DFT results

formula, space group, functional, result
tetragonal Sr2IrPd3Sn4, P-4m2, r2SCAN, field gradient Vzz (Sr) -0.96 ×10²¹ V/m²; field gradient's asymmetry (Sr) 0.59; quadrupole coupling size (Sr) 7.08 MHz; highest NQR line (Sr) 1.15 MHz
Cs2KNpCl6, R-3m, r2SCAN+U, site moments (Np) 3.69 μB
hexagonal V4GaAsN2, P-6m2, r2SCAN, plasma frequency 3.37 eV; rms Fermi velocity 3.07 ×10⁵ m/s; resistivity times mean free path 14.6 ×10⁻¹⁶ Ω m²; lowest plasma frequency 2.64 eV; highest plasma frequency 3.68 eV; resistivity times mean free path along best axis 11.7 ×10⁻¹⁶ Ω m²
rhombohedral Ag6AlF12, R-3, r2SCAN, shear modulus 13.4 GPa; Young's modulus 37.6 GPa; Poisson ratio 0.41; density 5.69 g/cm³; hydrostatic bulk modulus 64.2 GPa; universal anisotropy index 0.66
tetragonal LaRhIrP2, P4/nmm, r2SCAN, absorption of a small sphere in water (400 to 700 nm) 15 μm²/μm³; absorption of a small sphere in water (700 to 1350 nm) 6.7 μm²/μm³
orthorhombic PuAlB4, Pbam, r2SCAN, mean Bader basin volume (Pu) 17.0 Å³; mean Bader basin volume (Al) 4.8 Å³; mean Bader basin volume (B) 9.9 Å³
monoclinic MgHf4S8, C2/m, r2SCAN, "electrons per atom (filled shells, Hf 5d) 2.8; electrons per atom (filled shells, S 3p) 4.7; band centre from the Fermi level (filled shells, S 3p) -4.37 eV"
rhombohedral EuSn2I6, R-3m, r2SCAN+rVV10, "electrons per atom (filled shells, Eu 5d) 1.3; electrons per atom (filled shells, Eu 4f) 7.0; band centre from the valence band top (filled shells, Eu 4f) -0.14 eV; electrons per atom (filled shells, Sn 5s) 2.0; band centre from the valence band top (filled shells, Sn 5s) -7.07 eV; electrons per atom (filled shells, Sn 5p) 1.7"
Sn4TeSe3, Pm, r2SCAN+rVV10, energy above hull 14 meV/atom; cohesive energy 3.47 eV/atom; density 6.10 g/cm³; formation energy with spin-orbit coupling -0.405 eV/atom
monoclinic SrAg2GeSe2S2, C2, r2SCAN, gap slope with pressure -36.1 meV/GPa; calculated gap slope with log volume 1.36 eV; calculated least direct gap slope with log volume 2.27 eV; hydrostatic bulk modulus 37.8 GPa
Sr2MgPuO6, P21/c, r2SCAN, calculated band gap with spin-orbit coupling 1.21 eV
BaV2TeO8, C2/m, r2SCAN, energy above hull 63 meV/atom; cohesive energy 5.37 eV/atom; density 4.14 g/cm³; formation energy with spin-orbit coupling -2.335 eV/atom